crystal & space group & case & functional & remark & result \\
\hline
AgBa$_{2}$TeO$_{6}$ & I4/m, No. 87 & T/K = 300 & r2SCAN meta-GGA & - & phononic part of the thermal conductivity 2.5 W m-1 K-1; lattice thermal conductivity κ$_{pure}$ of isotopically pure material 2.5 W m-1 K-1; phonon thermal conductivity for a grain size of 100 nm 2.0 W m-1 K-1; lattice thermal diffusivity 1.1 mm²/s; volumetric specific heat at constant volume 2.34 MJ/(m³ K); specific-heat-weighted anharmonic phonon linewidth in percent of frequency 4.1 \\
AlAg$_{2}$BO$_{4}$ & I$\bar{4}$, No. 82 & T/K = 600 & r2SCAN meta-GGA & - & κ$_{lat}$ (a axis) 1.7 W m-1 K-1; κ$_{ph}$ ∥ b 1.7 W m-1 K-1; c-axis lattice thermal conductivity 1.6 W m-1 K-1 \\
InB5O8(OH)2 & C2 & at 300 K & r2SCAN meta-GGA & - & phononic part of the thermal conductivity 15 W m-1 K-1; lattice thermal conductivity κ$_{pure}$ of isotopically pure material 16 W m-1 K-1; phonon thermal conductivity for a grain size of 100 nm 8.5 W m-1 K-1; lattice thermal diffusivity 6.4 mm²/s; volumetric specific heat at constant volume 2.43 MJ/(m³ K); specific-heat-weighted anharmonic phonon linewidth in percent of frequency 1.0 \\
SrCaVF6 & P-31c & at 300 K & r2SCAN+U & - & κ$_{lat}$ (a axis) 2.8 W m-1 K-1; κ$_{ph}$ ∥ b 2.8 W m-1 K-1; c-axis lattice thermal conductivity 2.8 W m-1 K-1 \\
Co$_{4}$BaSb$_{2}$O$_{12}$ & I4/m, No. 87 & T/K = 600 & r2SCAN+U & - & phononic part of the thermal conductivity 5.6 W m-1 K-1; lattice thermal conductivity κ$_{pure}$ of isotopically pure material 5.6 W m-1 K-1; phonon thermal conductivity for a grain size of 100 nm 4.3 W m-1 K-1; lattice thermal diffusivity 1.7 mm²/s; volumetric specific heat at constant volume 3.33 MJ/(m³ K); specific-heat-weighted anharmonic phonon linewidth in percent of frequency 1.4 \\
Sr$_{6}$Se$_{5}$S & C2/m, No. 12 & T/K = 300 & r2SCAN+rVV10 & - & κ$_{lat}$ (a axis) 9.5 W m-1 K-1; κ$_{ph}$ ∥ b 8.6 W m-1 K-1; c-axis lattice thermal conductivity 9.5 W m-1 K-1 \\
InGa7O12 & P-1 & at 300 K & r2SCAN meta-GGA & - & κ$_{lat}$ (a axis) 9.7 W m-1 K-1; κ$_{ph}$ ∥ b 10 W m-1 K-1; c-axis lattice thermal conductivity 12 W m-1 K-1 \\
IrBiTe & P2$_{1}$3, No. 198 & T/K = 300 & r2SCAN meta-GGA & - & phononic part of the thermal conductivity 12 W m-1 K-1; lattice thermal conductivity κ$_{pure}$ of isotopically pure material 12 W m-1 K-1; phonon thermal conductivity for a grain size of 100 nm 6.0 W m-1 K-1; lattice thermal diffusivity 7.2 mm²/s; volumetric specific heat at constant volume 1.69 MJ/(m³ K); specific-heat-weighted anharmonic phonon linewidth in percent of frequency 0.27 \\
InAu$_{2}$Te$_{3}$ & Cc, No. 9 & T/K = 300 & r2SCAN+rVV10 & metallic, and in good metals electrons carry most of the heat; the lattice part leaves out scattering by electrons, so may be too high & phononic part of the thermal conductivity 0.89 W m-1 K-1; lattice thermal conductivity κ$_{pure}$ of isotopically pure material 0.90 W m-1 K-1; phonon thermal conductivity for a grain size of 100 nm 0.57 W m-1 K-1; lattice thermal diffusivity 0.70 mm²/s; volumetric specific heat at constant volume 1.28 MJ/(m³ K); specific-heat-weighted anharmonic phonon linewidth in percent of frequency 3.8 \\
Fe$_{8}$CoZn$_{3}$O$_{16}$ & P$\bar{4}$m2, No. 115 & T/K = 600 & r2SCAN+U & - & κ$_{lat}$ (a axis) 8.8 W m-1 K-1; κ$_{ph}$ ∥ b 8.8 W m-1 K-1; c-axis lattice thermal conductivity 8.9 W m-1 K-1 \\
AlGaSrTe$_{4}$ & P4/nbm, No. 125 & T/K = 600 & r2SCAN+rVV10 & - & κ$_{lat}$ (a axis) 0.76 W m-1 K-1; κ$_{ph}$ ∥ b 0.76 W m-1 K-1; c-axis lattice thermal conductivity 1.3 W m-1 K-1 \\
MoW$_{3}$Se$_{6}$S$_{2}$ & P3m1, No. 156 & T/K = 600 & r2SCAN+rVV10 & - & κ$_{lat}$ (a axis) 34 W m-1 K-1; κ$_{ph}$ ∥ b 34 W m-1 K-1; c-axis lattice thermal conductivity 0.72 W m-1 K-1 \\
Cd2SnAs4 & Pnma & at 300 K & r2SCAN+rVV10 & - & phononic part of the thermal conductivity 2.6 W m-1 K-1; lattice thermal conductivity κ$_{pure}$ of isotopically pure material 2.7 W m-1 K-1; phonon thermal conductivity for a grain size of 100 nm 1.4 W m-1 K-1; lattice thermal diffusivity 1.7 mm²/s; volumetric specific heat at constant volume 1.53 MJ/(m³ K); specific-heat-weighted anharmonic phonon linewidth in percent of frequency 1.8 \\
CoSc2IrO8 & Cmmm & at 300 K & r2SCAN+U & - & κ$_{lat}$ (a axis) 10 W m-1 K-1; κ$_{ph}$ ∥ b 8.5 W m-1 K-1; c-axis lattice thermal conductivity 9.1 W m-1 K-1 \\
MnCu$_{6}$La$_{4}$S$_{10}$ & P$\bar{1}$, No. 2 & T/K = 300 & r2SCAN meta-GGA & - & κ$_{lat}$ (a axis) 0.77 W m-1 K-1; κ$_{ph}$ ∥ b 0.90 W m-1 K-1; c-axis lattice thermal conductivity 0.85 W m-1 K-1 \\
CaCoGe2O6 & C2/c & at 300 K & r2SCAN+U & - & phononic part of the thermal conductivity 5.3 W m-1 K-1; lattice thermal conductivity κ$_{pure}$ of isotopically pure material 5.3 W m-1 K-1; phonon thermal conductivity for a grain size of 100 nm 3.9 W m-1 K-1; lattice thermal diffusivity 2.0 mm²/s; volumetric specific heat at constant volume 2.60 MJ/(m³ K); specific-heat-weighted anharmonic phonon linewidth in percent of frequency 2.0 \\
Mo$_{3}$WSe$_{8}$ & P$\bar{6}$m2, No. 187 & T/K = 600 & r2SCAN+rVV10 & - & κ$_{lat}$ (a axis) 24 W m-1 K-1; κ$_{ph}$ ∥ b 24 W m-1 K-1; c-axis lattice thermal conductivity 0.77 W m-1 K-1 \\
o-SiP$_{2}$ & Pnma, No. 62 & T/K = 300 & r2SCAN+rVV10 & - & phononic part of the thermal conductivity 40 W m-1 K-1; lattice thermal conductivity κ$_{pure}$ of isotopically pure material 40 W m-1 K-1; phonon thermal conductivity for a grain size of 100 nm 16 W m-1 K-1; lattice thermal diffusivity 24 mm²/s; volumetric specific heat at constant volume 1.63 MJ/(m³ K); specific-heat-weighted anharmonic phonon linewidth in percent of frequency 0.33 \\
HoFeO3 & Pnma & at 300 K & r2SCAN+U & - & κ$_{lat}$ (a axis) 5.4 W m-1 K-1; κ$_{ph}$ ∥ b 5.1 W m-1 K-1; c-axis lattice thermal conductivity 5.7 W m-1 K-1 \\
AgF6KRb & Cm, No. 8 & at 300 K & r2SCAN meta-GGA & - & κ$_{lat}$ (a axis) 0.93 W m-1 K-1; κ$_{ph}$ ∥ b 0.98 W m-1 K-1; c-axis lattice thermal conductivity 0.69 W m-1 K-1 \\
Ni$_{2}$AgTeO$_{6}$ & P1, No. 1 & T/K = 600 & r2SCAN+U & - & κ$_{lat}$ (a axis) 3.1 W m-1 K-1; κ$_{ph}$ ∥ b 2.7 W m-1 K-1; c-axis lattice thermal conductivity 2.8 W m-1 K-1 \\
NbInO$_{4}$ & C2/m, No. 12 & T/K = 300 & r2SCAN meta-GGA & - & phononic part of the thermal conductivity 6.6 W m-1 K-1; lattice thermal conductivity κ$_{pure}$ of isotopically pure material 6.6 W m-1 K-1; phonon thermal conductivity for a grain size of 100 nm 4.4 W m-1 K-1; lattice thermal diffusivity 3.0 mm²/s; volumetric specific heat at constant volume 2.22 MJ/(m³ K); specific-heat-weighted anharmonic phonon linewidth in percent of frequency 2.6 \\
CaLa2Te4 & P2/m & at 300 K & r2SCAN+rVV10 & - & κ$_{lat}$ (a axis) 1.9 W m-1 K-1; κ$_{ph}$ ∥ b 3.0 W m-1 K-1; c-axis lattice thermal conductivity 2.4 W m-1 K-1 \\
ScCoBa$_{3}$O$_{6}$ & R$\bar{3}$c, No. 167 & T/K = 300 & r2SCAN+U & - & κ$_{lat}$ (a axis) 5.2 W m-1 K-1; κ$_{ph}$ ∥ b 5.2 W m-1 K-1; c-axis lattice thermal conductivity 12 W m-1 K-1 \\